Calculated properties

Formula; Case; Method; Remark; min E_seg vs. interstitial solute in bulk Cu (E_seg < 0: segregation favored) [eV]
C solute at the Σ13 (431)/[-111] symmetrical tilt grain boundary of fcc Cu; A = 0.98 nm² per solute; RPBE; the same calculation in r2SCAN missed its lab check; -0.60